According to r2SCAN meta-GGA, I substituting for Cl (site 3 of 4) in SrCl4 [P-1] (1 in 24) has a cell parameter a of 5.391 Å, a mean distance between the dopant and the closest atom of 2.446 Å and a relative change in volume per atom of 2.551 %.
At the r2SCAN meta-GGA level, the (100) orthorhombic CaMnOS surface [No. 36] (3.7 Å slab) (remark: not the ground state; doubtful: the cells may differ in a second way, such as a distortion that only some of them made, so their differences needn't come from the stated change) shows an ionisation energy of 3.90 eV.